- W₃Ge₂Si₄ in Fmm2: DFT-PBEsol density of states within about 0.2 eV of the Fermi energy 0.124 states/eV per atom